Calculated properties

In₂CoNiSb₂, (112̄0) slab, approx. thickness: 9 Å, orientation: {110} (parent cubic basis), substitution: Cu for outermost Co by optPBE-vdW => work function Φ 4.5 eV
BaLaTe2 (space group R-3m), (11-20) surface, 11.6 Å film by r2SCAN+rVV10 => work function Φ 2.4 eV
MgHf₅Ir₆ (space group Immm), (001)-oriented surface, film 19.6 angstroms in thickness by HSE06 hybrid DFT => work function Φ 4.5 eV
Ti₄Ga₅Sn (space group P4/m), (110)-oriented surface, film 9.0 angstroms in thickness by DFT (PBEsol) => work function Φ 3.7 eV
AuBi2Sb (space group R-3m), (10-10) surface, 3.7 Å film by DFT-LDA => work function Φ 4.6 eV
Ti3MoCo2, (101) film, about 9 Å thick ({310} on the underlying cubic axes), with Ir for the outermost Co by r2SCAN meta-GGA (remark: doubtful) => work function Φ 4.0 eV
SrAuBi₂, (100) slab, thickness ≈ 7 Å, indices referred to the ordered cell, Eu substituted for the outermost Sr by DFT (PBEsol) => work function Φ 3.8 eV
InGeTe3, P substituting for Te in a sheet, 4.17% P by PBEsol+D3(BJ) => work function Φ 5.2 eV
Hf₄O, (010) slab, thickness ~14 Å, Zr replacing the outermost Hf atoms by DFT (PBEsol) => work function Φ 3.3 eV
Sc₅Al₃ (space group I4/mmm), (100)-oriented surface, film 4.3 angstroms in thickness by DFT (PBEsol) => work function Φ 3.2 eV
Hf₅TaFe₄ (space group P4/mmm), (110)-oriented surface, film 6.6 angstroms in thickness by r2SCAN meta-GGA (remark: doubtful) => work function Φ 4.5 eV
MgGa₂Al₂ (space group I4/mmm), (100)-oriented surface, film 8.2 angstroms in thickness by DFT (PBEsol) => work function Φ 4.4 eV
Ca2MgIn6, (10-10) film, about 11 Å thick (on the ordered crystal's own axes), with Tl for the outermost In by DFT (PBEsol) => work function Φ 3.5 eV
MnFeAs (space group P-62m), (10-10) surface, 21.4 Å film by HISS => work function Φ 4.2 eV
NiSe₂ (space group I4₁/amd), (001)-oriented surface, film 9.7 angstroms in thickness by SOGGA => work function Φ 4.8 eV
AuAl (space group Pnma), (100)-oriented surface, film 6.2 angstroms in thickness by r2SCAN+SOC => work function Φ 4.4 eV
YPd2Ga, (100) film, about 7 Å thick, with In for the outermost Ga by HISS => work function Φ 4.3 eV
HfZrV₂S₈ (space group C2/m), nanosheet, 1 ML by rVV10 => work function Φ 6.1 eV
NbMoS₂Se₂ (space group Cm), nanosheet, 1 ML by HSE06+D3(BJ) (remark: doubtful) => work function Φ 5.7 eV
CoPt₃ (space group I4/mmm), (100)-oriented surface, film 7.6 angstroms in thickness by r2SCAN meta-GGA => work function Φ 5.3 eV
NiAuSn₄ (space group P4/mmm), (101)-oriented surface, film 14.9 angstroms in thickness by DFT (PBEsol) => work function Φ 4.2 eV
Fr₂Pd₃Te₄ (space group Fmmm), (110)-oriented surface, film 8.9 angstroms in thickness by HSE06 hybrid DFT => work function Φ 3.4 eV
GeSiCSn (space group Pmm2), (010) surface, 5.6 Å film by HSE12s => work function Φ 4.7 eV
SrLaO₄ (space group Cm), (010)-oriented surface, film 10.1 angstroms in thickness by DFT (PBEsol) => work function Φ 4.3 eV
YAu₂In, (110) slab, thickness ~7 Å, Hg replacing the outermost Au atoms by v2-sregTM => work function Φ 4.3 eV
Mg₅Rh₆Bi (space group Cmmm), (010)-oriented surface, film 13.2 angstroms in thickness by DFT (PBEsol) => work function Φ 4.3 eV
Ca₂CuF₈ (space group C2/m), (100)-oriented surface, film 13.3 angstroms in thickness by PBEsol+D3(BJ) => work function Φ 6.7 eV
Ca3IrIn3Ge2 (space group P-62m), (10-10) surface, 6.3 Å film by optB88-vdW => work function Φ 3.2 eV
HfZrAg₂ (space group P4mm), (110)-oriented surface, film 12.1 angstroms in thickness by WC => work function Φ 3.9 eV
Ba₅Zn₄Ga (space group P4/mmm), (110)-oriented surface, film 5.6 angstroms in thickness by DFT (PBEsol) => work function Φ 2.4 eV
Sc₄Ni₂GaGe₄ (space group C2/m), (110)-oriented surface, film 11.4 angstroms in thickness by DFT (PBEsol) => work function Φ 3.4 eV
Y₂Co₃Ge (space group P6₃/mmc), (101̄0)-oriented surface, film 13.4 angstroms in thickness by HSE12s (remark: doubtful: the cells may be in different spin or electronic states, so their differences needn't come from the stated change) => work function Φ 2.9 eV